r2SCAN+rVV10 predicts that the reaction Si-H + HBr → Si-Br + H2 of one molecule with one Si-H bond in a-SiCN:H with 21 at.% H (modeled as Si46N32C26H28) (at one 1.49 Å bond picked for a low transition state, with the attacked Si bonded to H at 1.49, N at 1.81, C at 1.94 and C at 2.13 Å, and the leaving H to 1 Si, in the product) (remark: the glass is a bond-switching model) has a distance from the molecule-derived Br to the attacked Si site of 2.35 Å.